When Pᵢ[0] in La₄SbP₂Se (#10) (32 atoms/cell) is calculated with SOGGA, the D(E) averaged from about 0.4 eV below to about 0.4 eV above E_F is 0.348 states/eV per atom.